{"compound": "Hg5S3Se2(100) surface", "space_group": "C2", "system": "9.5 Å film", "method": "r2SCAN", "ionization potential [eV]": 5.90}
{"compound": "Pt2Si3", "space_group": "P6_3/mmc", "system": "Fe dopant on a Si site (6-fold site), 4.17% Fe", "method": "HSE12s", "density of states within about 0.4 eV of the Fermi level [states/eV per atom]": 0.223, "spin polarisation near the Fermi level [%]": 4.13, "net spin moment of the cell [μB]": 3.681, "largest spin moment on one atom [μB]": 3.721}
{"compound": "Lu4C3", "space_group": "I-43d", "method": "r2SCAN", "Poisson's ratio (Hill average)": 0.311, "longitudinal speed of sound in a polycrystal [km/s]": 3.760, "transverse speed of sound in a polycrystal [km/s]": 1.968, "elastic Debye temperature [K]": 262.1}
{"compound": "HfZrNb2N4", "space_group": "P3m1", "system": "neutral Nb antisite on the Zr site, 32-atom cell, from the pure elements", "method": "BEEF-vdW", "remark": "doubtful: it includes the strain energy of another functional's geometry", "defect formation energy [eV]": 1.02}
{"compound": "Hf2CrB6", "space_group": "P-31m", "method": "r2SCAN", "density of states within about 0.4 eV of the Fermi level [states/eV per atom]": 0.202, "spin polarisation near the Fermi level [%]": 57.18, "largest spin moment on one atom [μB]": 2.410}
{"compound": "FeMo3B4", "space_group": "Pm", "method": "HSE06", "calculated band gap [eV]": 0.00}
{"compound": "V2Ta3Nb2C7", "space_group": "R3m", "system": "O substituting for C (site 3 of 7), 14.3% O", "method": "PBEsol+DMFT", "largest lasting moment of a d shell in the paramagnet [μB]": 0.544, "largest instantaneous moment of a d shell [μB]": 1.912}
{"compound": "Yb3AuIn3Ge2", "space_group": "P-62m", "system": "(10-10) surface, 6.3 Å film", "method": "r2SCAN", "work function [eV]": 3.58}
{"compound": "SrScCuTe3", "space_group": "P2_1/m", "method": "PET-OMAD-S (machine-learned potential)", "volume [Å³ per atom]": 27.8}
{"compound": "Cs3RbK2Bi2", "space_group": "P3m1", "system": "neutral F at an interstitial site, 32-atom cell, from the pure elements", "method": "BEEF-vdW", "remark": "doubtful: it includes the strain energy of another functional's geometry", "defect formation energy [eV]": -4.84}
{"compound": "ilmenite-type ZnGeO3", "space_group": "R-3", "method": "evGW@r²SCAN", "calculated widest gap near the Fermi level [eV]": 5.317, "calculated gap between filled and empty levels [eV]": 5.317}
{"compound": "Sc6FeSe2(10-10) surface", "space_group": "P-62m", "system": "19.0 Å film", "method": "HISS", "remark": "doubtful: it includes the strain energy of another functional's geometry", "surface energy [J/m²]": 0.44}